First-principles data

HSE06 gives CdHfPd2 intermetallic in Fm-3m a mean density of states in a window of roughly ±0.4 eV centred on EF of 0.466 states/eV per atom. SCAN+rVV10 gives A15 Ta3Ge a mean density of states in a window of roughly ±0.4 eV centred on EF of 0.915 states/eV per atom. LDA predicts that Ti4Cd2SiC in P2/m ((1+1) SL) has a mean density of states in a window of roughly ±0.4 eV centred on EF of 0.668 states/eV per atom. r2SCAN gives HfAg intermetallic in P4/nmm a mean density of states in a window of roughly ±0.4 eV centred on EF of 0.484 states/eV per atom. optPBE-vdW gives TiCoGe in Pnma a mean density of states in a window of roughly ±0.4 eV centred on EF of 0.765 states/eV per atom. mBEEF gives NbHfCSe in P-6m2 a mean density of states in a window of roughly ±0.4 eV centred on EF of 0.325 states/eV per atom. r2SCAN+SOC gives Zr2Ti2IrCu intermetallic in P4/mmm ((1+1) SL) a mean density of states in a window of roughly ±0.4 eV centred on EF of 0.618 states/eV per atom. PBEsol predicts that Ru2SiGe in Fm-3m (1 + 1 superlattice) has a mean density of states in a window of roughly ±0.4 eV centred on EF of 0.189 states/eV per atom.